r2SCAN+rVV10 run on VSnSe4 (C2/m) finished: density of electronic states g(E) within roughly 0.2 eV on either side of the Fermi level = 0.560 states/eV per atom, spin polarization near the Fermi level = 48.32 %, maximum local spin moment = 1.411 μB
optB88-vdW run on Co3IrN (Pm-3m) finished: density of electronic states g(E) within roughly 0.2 eV on either side of the Fermi level = 1.386 states/eV per atom, spin polarization near the Fermi level = -44.74 %, maximum local spin moment = 1.292 μB
r2SCAN meta-GGA run on VReFe4 (F-43m), (001)-plane biaxial strain: -2% (remark: doubtful) finished: density of electronic states g(E) within roughly 0.2 eV on either side of the Fermi level = 1.017 states/eV per atom, spin polarization near the Fermi level = -35.12 %, maximum local spin moment = 2.367 μB, orbital part of the moment on the most strongly magnetic element = 0.092 μB, strain energy per atom = 8.475 meV/atom, average of the two in-plane principal stresses (tension taken as positive) = -4.147 GPa
DFT (PBEsol) run on Au4Cu3In (I4/mmm), +1.6% uniaxial strain parallel to [100] finished: density of electronic states g(E) within roughly 0.2 eV on either side of the Fermi level = 0.339 states/eV per atom, uniaxial stress (+ tensile, − compressive) = 0.314 GPa
TPSS run on Fe3Co5Pd2 (P3m1) finished: density of electronic states g(E) within roughly 0.2 eV on either side of the Fermi level = 1.079 states/eV per atom, spin polarization near the Fermi level = -69.97 %, maximum local spin moment = 2.737 μB
mBEEF run on Y2NiZn (P2_1/m), +0.8% uniaxial strain parallel to [001] finished: density of electronic states g(E) within roughly 0.2 eV on either side of the Fermi level = 0.866 states/eV per atom
DFT-LDA run on MgSnSTe (Amm2) finished: density of electronic states g(E) within roughly 0.2 eV on either side of the Fermi level = 0.042 states/eV per atom
optB86b-vdW run on Pd4Ag2AlZn (P4/mmm) finished: density of electronic states g(E) within roughly 0.2 eV on either side of the Fermi level = 0.268 states/eV per atom
r2SCAN meta-GGA run on SrNiGe3 (I4mm) finished: density of electronic states g(E) within roughly 0.2 eV on either side of the Fermi level = 0.340 states/eV per atom
r2SCAN meta-GGA run on ZrCuAl (Imma), with the lattice vectors of TiCuAl (remark: doubtful) finished: density of electronic states g(E) within roughly 0.2 eV on either side of the Fermi level = 0.482 states/eV per atom, maximum local spin moment = 0.624 μB
HSE06 hybrid DFT run on Nb6AlPb (Pm-3) finished: density of electronic states g(E) within roughly 0.2 eV on either side of the Fermi level = 1.061 states/eV per atom
AM05 run on Cu2Si3 (P-3m1) finished: density of electronic states g(E) within roughly 0.2 eV on either side of the Fermi level = 0.369 states/eV per atom
r2SCAN meta-GGA run on FeCo2Ga3 (P4/mmm), (001)-plane biaxial strain: +3% (remark: doubtful: the average over energy may be far from the value at the Fermi level itself, and can even change the other way) finished: density of electronic states g(E) within roughly 0.2 eV on either side of the Fermi level = 0.631 states/eV per atom
HSE06 hybrid DFT run on Ta3B2 (P4/mbm), -4.5% biaxial strain in the (110) plane finished: density of electronic states g(E) within roughly 0.2 eV on either side of the Fermi level = 0.200 states/eV per atom
HSE06 hybrid DFT run on YNi3B2 (P6/mmm), with the lattice vectors of YRh3B2 finished: density of electronic states g(E) within roughly 0.2 eV on either side of the Fermi level = 0.344 states/eV per atom, spin polarization near the Fermi level = 9.54 %, maximum local spin moment = 0.102 μB
BEEF-vdW run on Mg3CuZn2CdSi2 (Amm2) finished: density of electronic states g(E) within roughly 0.2 eV on either side of the Fermi level = 0.302 states/eV per atom
AM05 run on NiTaNb2W4 (C2/m) finished: density of electronic states g(E) within roughly 0.2 eV on either side of the Fermi level = 0.827 states/eV per atom
rev-vdW-DF2 run on Cd3Se2Te (P-3m1) finished: density of electronic states g(E) within roughly 0.2 eV on either side of the Fermi level = 0.266 states/eV per atom, arithmetic mean of the Voigt and Reuss shear moduli = 25.41 GPa, Young's modulus E in the Hill approximation = 66.71 GPa, Poisson's ratio νH in the Hill approximation = 0.313, polycrystalline longitudinal sound velocity = 3.662 km s⁻¹, S-wave velocity of the polycrystalline material = 1.912 km s⁻¹
r2SCAN+rVV10 run on Nb (Im-3m), (110)-plane biaxial strain: +0.8% finished: density of electronic states g(E) within roughly 0.2 eV on either side of the Fermi level = 1.472 states/eV per atom, average electron speed at the Fermi level = 5.763 10⁵ m/s, strain energy per atom = 1.301 meV/atom, average of the two in-plane principal stresses (tension taken as positive) = 1.329 GPa
DFT (PBEsol) run on TiNi2Al (Fm-3m) finished: density of electronic states g(E) within roughly 0.2 eV on either side of the Fermi level = 0.854 states/eV per atom, average electron speed at the Fermi level = 3.069 10⁵ m/s
HSE06 hybrid DFT run on Zr2Ti4GeAs2 (Amm2), +3% biaxial strain in the (001) plane finished: density of electronic states g(E) within roughly 0.2 eV on either side of the Fermi level = 0.277 states/eV per atom
HSE06 hybrid DFT run on ordered Al0.5In2.5Zr2 (P4/mmm) finished: density of electronic states g(E) within roughly 0.2 eV on either side of the Fermi level = 0.423 states/eV per atom
DFT (PBEsol) run on TiMn2Fe5 (I4/mmm), +1.5% biaxial strain in the (001) plane (remark: doubtful: it relaxed to a cell whose proportions differ from the given one's by over 8%) finished: density of electronic states g(E) within roughly 0.2 eV on either side of the Fermi level = 1.122 states/eV per atom, spin polarization near the Fermi level = -14.29 %, maximum local spin moment = 1.487 μB, strain energy per atom = 5.667 meV/atom, average of the two in-plane principal stresses (tension taken as positive) = 5.163 GPa
r2SCAN meta-GGA run on TiIrCuIn (F-43m) finished: density of electronic states g(E) within roughly 0.2 eV on either side of the Fermi level = 0.792 states/eV per atom, average electron speed at the Fermi level = 3.122 10⁵ m/s
v2-sregTM run on CdNiOS (P4/nmm) finished: density of electronic states g(E) within roughly 0.2 eV on either side of the Fermi level = 0.539 states/eV per atom
r2SCAN meta-GGA run on NiAg2CuIn2 (P3m1), (0001)-plane biaxial strain: -1.5% finished: density of electronic states g(E) within roughly 0.2 eV on either side of the Fermi level = 0.293 states/eV per atom, strain energy per atom = 4.880 meV/atom, average of the two in-plane principal stresses (tension taken as positive) = -2.853 GPa
DFT (PBEsol) run on KAlHfTiO6 (F-43m) finished: density of electronic states g(E) within roughly 0.2 eV on either side of the Fermi level = 0.397 states/eV per atom
HSE06 hybrid DFT run on TiTaRu2Si4 (P4mm) finished: density of electronic states g(E) within roughly 0.2 eV on either side of the Fermi level = 0.405 states/eV per atom
SCAN run on InAl3N3Sb (P3m1) finished: density of electronic states g(E) within roughly 0.2 eV on either side of the Fermi level = 0.126 states/eV per atom
r2SCAN+rVV10 run on V2MoSe4Te2 (P-6m2) finished: density of electronic states g(E) within roughly 0.2 eV on either side of the Fermi level = 0.253 states/eV per atom, spin polarization near the Fermi level = 28.96 %, maximum local spin moment = 1.198 μB
HSE06 hybrid DFT run on HfSnMgN (Cmcm) finished: density of electronic states g(E) within roughly 0.2 eV on either side of the Fermi level = 0.298 states/eV per atom
DFT-LDA run on VCoFe (P4/nmm) finished: density of electronic states g(E) within roughly 0.2 eV on either side of the Fermi level = 0.969 states/eV per atom, spin polarization near the Fermi level = -28.56 %, maximum local spin moment = 1.816 μB